Calculated properties

With r²SCAN, we obtain for MnCoIrGe (R3̄m) a maximum local moment m_max of 3.46 Bohr magnetons, a Js of 1.13 T, a magnitude of the spin polarisation of the Fermi-level density of states of 88 % and a magnetic energy difference ΔE = E_other − EFM (lowest-energy other order) of 33 meV per magnetic atom.
Calculations on Cs2NiI4 (P21/m) with r2SCAN+rVV10 yield a maximum local moment m_max of 1.45 Bohr magnetons, a Js of 0.00 T and a magnetic energy difference ΔE = E_other − EFM (lowest-energy other order) of -12 meV per magnetic atom.